First-principles data

PBE gives TiV2NbS8 [Cmm2] a density of states within about 0.4 eV of the Fermi level of 0.646 states/eV per atom.